DFT results

Task: estimate the TASK on r2SCAN geometries result for heavily Zn-doped GaN (P6₃mc) at a doping level of 6.1×10²⁰ cm⁻³ (1.39% of Ga replaced) (periodically doped with neutral impurities, r2SCAN cell parameters from before doping, excluding SOC) (remark: not checked against measurements).
Answer: EV(doped) − EV(undoped) with the host cores aligned 0.103 eV, VBM spectral weight 79 %, projection of the VBM state onto Zn 4.6 %, dopant-induced CB edge shift (host-core reference) 0.034 eV, CBM spectral weight 100 % and Zn share of the CB edge 0.3 %

Task: estimate the LAK on r2SCAN geometries result for Si (Fd-3m) with B on 1.56% of the Si sites (7.7×10²⁰ cm⁻³) (periodic array of neutral dopants, at the undoped r2SCAN lattice, no spin-orbit coupling) (remark: not checked against measurements).
Answer: EV(doped) − EV(undoped) with the host cores aligned 0.086 eV, VBM spectral weight 99 %, projection of the VBM state onto B 2.3 %, dopant-induced CB edge shift (host-core reference) 0.073 eV, CBM spectral weight 100 % and B share of the CB edge 0.6 %

Q: What does TASK on r2SCAN geometries give for diamond-cubic Si (Fd-3m) with 3.12% of its atoms replaced by Al (1.5×10²¹ cm⁻³) (periodically doped with neutral impurities, r2SCAN cell parameters from before doping, excluding SOC) (remark: not checked against measurements)?
A: The EV(doped) − EV(undoped) with the host cores aligned is 0.216 eV, the VBM spectral weight is 93 %, the projection of the VBM state onto Al is 4.6 %, the dopant-induced CB edge shift (host-core reference) is 0.110 eV, the CBM spectral weight is 98 % and the Al share of the CB edge is 1.9 %.

Q: What does TASK on r2SCAN geometries give for the 3C polytype of SiC (F-43m) in which phosphorus substitutes for 0.926% of the silicon atoms (4.5×10²⁰ dopants per cm³) (periodically doped with neutral impurities, r2SCAN cell parameters from before doping, excluding SOC) (remark: not checked against measurements)?
A: The EV(doped) − EV(undoped) with the host cores aligned is -0.014 eV, the VBM spectral weight is 99 %, the projection of the VBM state onto P is 0.2 %, the dopant-induced CB edge shift (host-core reference) is -0.034 eV, the CBM spectral weight is 99 % and the P share of the CB edge is 1.6 %.